Formula, Space group, System, Theory, Remark, Result
Ba2OTe, #129, p-type carriers, r2SCAN+SOC, -, highest power factor over relaxation time (300 K) 12 ×10¹⁰ W/(m K² s); highest power factor over relaxation time (600 K) 33 ×10¹⁰ W/(m K² s); highest power factor over relaxation time (900 K) 50 ×10¹⁰ W/(m K² s)
scandium orthoaluminate, #148, electron transport, r2SCAN+SOC, -, highest power factor over relaxation time (300 K) 31 ×10¹⁰ W/(m K² s); highest power factor over relaxation time (600 K) 47 ×10¹⁰ W/(m K² s); highest power factor over relaxation time (900 K) 54 ×10¹⁰ W/(m K² s)
MoScLaO6, #149, electron transport, HSE06+SOC, -, highest power factor over relaxation time (300 K) 7.5 ×10¹⁰ W/(m K² s); highest power factor over relaxation time (600 K) 15 ×10¹⁰ W/(m K² s); highest power factor over relaxation time (900 K) 17 ×10¹⁰ W/(m K² s)
ZnCu2GeSe2S2, #42, electron transport, r2SCAN+SOC, "The undoped crystal's own electrons and holes change the coefficient by 10 μV/K or more up to 10¹⁸ per cm³ at 600 K and up to 10¹⁹ at 900 K, and the second set's often at heavier doping and lower temperature too. Those values hang on the gap, and on giving electrons and holes the same relaxation time. r2SCAN usually makes a gap too narrow. HSE06 gives these bands a gap of 1.13 eV", highest power factor over relaxation time (300 K) 3.7 ×10¹⁰ W/(m K² s); highest power factor over relaxation time (600 K) 13 ×10¹⁰ W/(m K² s); highest power factor over relaxation time (900 K) 24 ×10¹⁰ W/(m K² s)
CaTe2, #140, p-type carriers, r2SCAN+SOC, "The undoped crystal's own electrons and holes change the coefficient by 10 μV/K or more up to 10¹⁸ per cm³ at 300 K, up to 10¹⁹ at 600 K and up to 10²⁰ at 900 K, and the second set's often at heavier doping and lower temperature too. Those values, of which some even have their sign reversed, hang on the gap, and on giving electrons and holes the same relaxation time. r2SCAN usually makes a gap too narrow. HSE06 gives these bands a gap of 0.58 eV", "highest power factor over relaxation time (with a coefficient of at least 100 microvolt per K, 900 K) 16 ×10¹⁰ W/(m K² s)"
MgHfN2, R-3m, holes, r2SCAN+SOC, -, highest power factor over relaxation time (300 K) 16 ×10¹⁰ W/(m K² s); highest power factor over relaxation time (600 K) 47 ×10¹⁰ W/(m K² s); highest power factor over relaxation time (900 K) 79 ×10¹⁰ W/(m K² s)
ullmannite-type IrBiSe, -, electron transport, HSE06+SOC, -, "highest power factor over relaxation time (with a coefficient of at least 100 microvolt per K, 300 K) 13 ×10¹⁰ W/(m K² s)"
InBiTe2, #160, electron transport, r2SCAN+SOC, "The undoped crystal's own electrons and holes change the coefficient by 10 μV/K or more up to 10²⁰ per cm³ at 300 K, up to 10²⁰ at 600 K and up to 10²⁰ at 900 K, and the second set's often at heavier doping and lower temperature too. Those values, of which some even have their sign reversed, hang on the overlap, and on giving electrons and holes the same relaxation time. r2SCAN can close a real gap. HSE06 gives these bands no gap", "highest power factor over relaxation time (with a coefficient of at least 100 microvolt per K, 600 K) 46 ×10¹⁰ W/(m K² s)"
CdGeAsP, #9, electron transport, HSE06+SOC, -, "highest power factor over relaxation time (with a coefficient of at least 100 microvolt per K, 300 K) 1.1 ×10¹⁰ W/(m K² s); highest power factor over relaxation time (with a coefficient of at least 100 microvolt per K, 600 K) 2.9 ×10¹⁰ W/(m K² s)"
NaMg(SO4)F·2H2O, P21/m, electrons, r2SCAN+SOC, -, highest power factor over relaxation time (300 K) 3.0 ×10¹⁰ W/(m K² s); highest power factor over relaxation time (600 K) 8.4 ×10¹⁰ W/(m K² s); highest power factor over relaxation time (900 K) 15 ×10¹⁰ W/(m K² s)
Sn2ZnCdCu4S8, #111, electron transport, r2SCAN+SOC, "The undoped crystal's own electrons and holes change the coefficient by 10 μV/K or more up to 10¹⁸ per cm³ at 600 K and up to 10¹⁹ at 900 K, and the second set's often at heavier doping and lower temperature too. Those values hang on the gap, and on giving electrons and holes the same relaxation time. r2SCAN usually makes a gap too narrow. HSE06 gives these bands a gap of 1.13 eV", "highest power factor over relaxation time (with a coefficient of at least 100 microvolt per K, 300 K) 1.1 ×10¹⁰ W/(m K² s); highest power factor over relaxation time (with a coefficient of at least 100 microvolt per K, 600 K) 3.3 ×10¹⁰ W/(m K² s); highest power factor over relaxation time (with a coefficient of at least 100 microvolt per K, 900 K) 15 ×10¹⁰ W/(m K² s)"
AgCuCdSiSe4, I-4, holes, r2SCAN+SOC, "The undoped crystal's own electrons and holes change the coefficient by 10 μV/K or more up to 10¹⁸ per cm³ at 600 K and up to 10¹⁹ at 900 K, and the second set's often at heavier doping and lower temperature too. Those values, of which some even have their sign reversed, hang on the gap, and on giving electrons and holes the same relaxation time. r2SCAN usually makes a gap too narrow. HSE06 gives these bands a gap of 1.32 eV", highest power factor over relaxation time (300 K) 21 ×10¹⁰ W/(m K² s); highest power factor over relaxation time (600 K) 49 ×10¹⁰ W/(m K² s); highest power factor over relaxation time (900 K) 63 ×10¹⁰ W/(m K² s)